Simulation summary

r²SCAN+rVV10 gives Bi3Sr9N2 (P4/mmm) a second-largest principal plasma energy ħω_p as a fraction of the largest of 1, a planar-surface αs of 69 %, a visible light transmittance of a film 200 nm thick of 1 %, a −ε1/ε2 at 555 nm of 0.00, a reflectance at 555 nm of 33 % and a reflectance contrast between polarisations at 555 nm of 1 points.

r2SCAN gives TlPd6Mg (I4mm) a second-largest principal plasma energy ħω_p as a fraction of the largest of 1, a planar-surface αs of 35 %, a visible light transmittance of a film 10 nm thick of 23 %, a −ε1/ε2 at 633 nm of 0.38, a reflectance at 633 nm of 62 % and a reflectance contrast between polarisations at 633 nm of 1 points.

r2SCAN gives Ca5Ge3 (I4/mcm) (wavelength: 190, thickness: 10) (remark: only rough, in a semimetal) a second-largest principal plasma energy ħω_p as a fraction of the largest of 1.

r2SCAN gives Ta3Si2 (P4/mbm) a second-largest principal plasma energy ħω_p as a fraction of the largest of 1, a planar-surface αs of 42 %, a visible light transmittance of a film 10 nm thick of 22 %, a −ε1/ε2 at 633 nm of 0.02, a reflectance at 633 nm of 56 % and a reflectance contrast between polarisations at 633 nm of 0 points.

r2SCAN gives Ga4Zr5 (P63/mcm) a second-largest principal plasma energy ħω_p as a fraction of the largest of 0.46, a planar-surface αs of 45 %, a −ε1/ε2 at 1550 nm of 0.27, a reflectance at 1550 nm of 66 % and a reflectance contrast between polarisations at 1550 nm of 20 points.

r2SCAN predicts that Sr5Ge2Bi (I4/mcm) (remark: only rough, in a semimetal) has a second-largest principal plasma energy ħω_p as a fraction of the largest of 0.85.

r2SCAN predicts that TiScAs (I4/mmm) has a second-largest principal plasma energy ħω_p as a fraction of the largest of 1, a planar-surface αs of 50 %, a visible light transmittance of a film 200 nm thick of 0.00 %, a −ε1/ε2 at 555 nm of 0.00, a reflectance at 555 nm of 46 % and a reflectance contrast between polarisations at 555 nm of 3 points.

r2SCAN predicts that ErCdGa (P-62m) has a second-largest principal plasma energy ħω_p as a fraction of the largest of 0.52, a planar-surface αs of 43 %, a visible light transmittance of a film 10 nm thick of 18 %, a −ε1/ε2 at 633 nm of 0.00, a reflectance at 633 nm of 55 % and a reflectance contrast between polarisations at 633 nm of 7 points.

r²SCAN+rVV10 gives Er2TeSe (R3m) (remark: only rough, in a semimetal) a second-largest principal plasma energy ħω_p as a fraction of the largest of 1.

r2SCAN predicts that Sn2Hf6O (P4/mnc) has a second-largest principal plasma energy ħω_p as a fraction of the largest of 0.93, a planar-surface αs of 42 %, a visible light transmittance of a film 200 nm thick of 0.00 %, a −ε1/ε2 at 555 nm of 0.10, a reflectance at 555 nm of 51 % and a reflectance contrast between polarisations at 555 nm of 2 points.

r2SCAN predicts that Cu3Th (P63/mmc) has a second-largest principal plasma energy ħω_p as a fraction of the largest of 0.90, a planar-surface αs of 34 %, a visible light transmittance of a film 10 nm thick of 29 %, a −ε1/ε2 at 633 nm of 0.54, a reflectance at 633 nm of 63 % and a reflectance contrast between polarisations at 633 nm of 4 points.

r2SCAN predicts that Au5Ca4Ge3 (Cm) has a second-largest principal plasma energy ħω_p as a fraction of the largest of 0.56, a planar-surface αs of 46 %, a visible light transmittance of a film 10 nm thick of 28 %, a −ε1/ε2 at 633 nm of 0.11, a reflectance at 633 nm of 53 % and a reflectance contrast between polarisations at 633 nm of 16 points.

r2SCAN predicts that InHfCu2 (Fm-3m) has a second-largest principal plasma energy ħω_p as a fraction of the largest of 1, a planar-surface αs of 48 %, a visible light transmittance of a film 10 nm thick of 32 %, a −ε1/ε2 at 350 nm of 0.00, a reflectance at 350 nm of 44 % and a reflectance contrast between polarisations at 350 nm of 0 points.

r2SCAN gives In4Ni4Sr3 (I-43m) a second-largest principal plasma energy ħω_p as a fraction of the largest of 1, a planar-surface αs of 42 %, a visible light transmittance of a film 200 nm thick of 0.00 %, a −ε1/ε2 at 555 nm of 0.28, a reflectance at 555 nm of 54 % and a reflectance contrast between polarisations at 555 nm of 0 points.

r2SCAN gives Zr6P2N (C2/m) a second-largest principal plasma energy ħω_p as a fraction of the largest of 0.75, a planar-surface αs of 46 %, a visible light transmittance of a film 10 nm thick of 23 %, a −ε1/ε2 at 633 nm of 0.00, a reflectance at 633 nm of 52 % and a reflectance contrast between polarisations at 633 nm of 5 points.

r2SCAN gives AlB2-type TaB2 (P6/mmm) a second-largest principal plasma energy ħω_p as a fraction of the largest of 0.96, a planar-surface αs of 22 %, a visible light transmittance of a film 10 nm thick of 22 %, a −ε1/ε2 at 633 nm of 0.84, a reflectance at 633 nm of 71 % and a reflectance contrast between polarisations at 633 nm of 6 points.